## FeO$_3$ (iron oxide) in C2/m
r2SCAN+U+rVV10 results
hole mass parallel to the c-axis: 1.3 mₑ
hole effective mass along the b axis: 3.3 mₑ

## MnOF2 in P21/c
r2SCAN+U results
hole effective mass m$_h$* at 13° from [100]: 6.2 mₑ
hole effective mass along the b axis: 14 mₑ
m* of holes at 13° from the normal to (001): 19 mₑ

## BaBi(PO$_4$)$_2$ in P$\bar{3}$
DFT-r2SCAN results
hole effective mass in the ab plane: 18 mₑ

## RbTlOsCl$_6$ (rubidium thallium osmium chloride) in C2
r2SCAN+rVV10 results
valence-band hole effective mass at an angle of 2° to c: 4.1 mₑ

## CaBi(BO3)2 in R-3
DFT-r2SCAN results
hole effective mass in the ab plane: 5.0 mₑ

## Na$_2$UPuN$_4$ (sodium uranium plutonium nitride) in P2/m
DFT-r2SCAN results
valence-band hole effective mass at an angle of 17° to c: 2.4 mₑ
hole effective mass along the b axis: 3.6 mₑ
valence-band hole effective mass at an angle of 17° to the reciprocal axis a*: 6.9 mₑ

## LiPb(CO$_3$)$_2$ in R$\bar{3}$
DFT-r2SCAN results
hole effective mass in the ab plane: 3.8 mₑ

## SmVO3 in P21/c
r2SCAN+U results
hole mass parallel to the c-axis: 3.9 mₑ
hole effective mass along the b axis: 13 mₑ
hole effective mass along the a axis: 40 mₑ

## CuRuO(AsO$_4$) in P$\bar{1}$
DFT-r2SCAN results
valence-band hole effective mass at an angle of 9° to c: 1.5 mₑ
hole effective mass at 5° from the b axis: 14 mₑ